## IrAl in Pm-3m, Ta migration by the vacancy mechanism, on Ir's site, paired with a vacancy of Ir
RPBE on r2SCAN geometries results
magnetic moment of Ta (in the lowest state): 0.83 μB